Simulation summary

SrCuSn (space group Imm2) by r2SCAN → ΔEf -0.45 eV per atom
Tl2GeSe2S (space group C2/m) by r2SCAN+rVV10 → ΔEf -0.46 eV per atom
Sc4SnC2Te (space group P-6m2) by r2SCAN → ΔEf -0.88 eV per atom
Ca3Pt2Si4 (space group C2/m) by r2SCAN → ΔEf -0.91 eV per atom
HfTa2Mn9 (space group R-3m) by r2SCAN → ΔEf -0.01 eV per atom
LaRhGeN (space group P4/nmm) by r2SCAN → ΔEf -1.11 eV per atom
ScMgPtAu (space group F-43m) by r2SCAN → ΔEf -0.94 eV per atom
In(NH3)2F3 (space group C2/m) by r2SCAN+rVV10 → ΔEf -1.27 eV per atom
HfIn2 (space group Cmcm) by r2SCAN → ΔEf -0.18 eV per atom
Ti4PSe5 (space group C2/m) by r2SCAN → ΔEf -1.29 eV per atom
CsRa2Ni2F9 (space group R3m) by r2SCAN+U → ΔEf -3.20 eV per atom
Zr4AgZn5 (space group P4/mmm) by r2SCAN → ΔEf -0.25 eV per atom
Na10SrSn12 (space group I-43m) by r2SCAN → ΔEf -0.33 eV per atom
SrCd3O4 (space group Cmmm) by r2SCAN → ΔEf -1.67 eV per atom
WPd6Pt2 (space group C2/m) by r2SCAN → ΔEf -0.15 eV per atom
CdNi2AsO6 (space group P1) by r2SCAN+U → ΔEf -1.27 eV per atom
PbAmF7 (space group P2_1) by r2SCAN → ΔEf -2.94 eV per atom
Ti4Ni3Cu (space group P2) by r2SCAN → ΔEf -0.27 eV per atom
Hf4MoAl3 (space group P4/mmm) by r2SCAN → ΔEf -0.30 eV per atom
Sc2NiCu (space group P4/mmm) by r2SCAN → ΔEf -0.37 eV per atom
Sr2MgIr3As4 (space group P-4m2) by r2SCAN → ΔEf -0.71 eV per atom
Ba2AuAl6Si4 (space group R-3m) by r2SCAN → ΔEf -0.38 eV per atom
Mg2Ag5Sn2 (space group Amm2) by r2SCAN → ΔEf -0.01 eV per atom
GaSnTe (space group R-3m) by r2SCAN+rVV10 → ΔEf -0.20 eV per atom
NaCd2ZnF8 (space group Cmmm) by r2SCAN → ΔEf -2.36 eV per atom
Ca8RhAg2 (space group C2/m) by r2SCAN → ΔEf -0.18 eV per atom
DyTm2N3 (space group P-3m1) by r2SCAN → ΔEf -2.08 eV per atom
Ti8AlSn2 (space group C2/m) by r2SCAN → ΔEf -0.28 eV per atom
Sc5Ga6Al (space group Immm) by r2SCAN → ΔEf -0.56 eV per atom
Pt2HfO6 (space group P-31m) by r2SCAN → ΔEf -1.61 eV per atom
SrAgGa6 (space group P4/mmm) by r2SCAN → ΔEf -0.29 eV per atom
SrIrZnSn2 (space group P4/nmm) by r2SCAN → ΔEf -0.49 eV per atom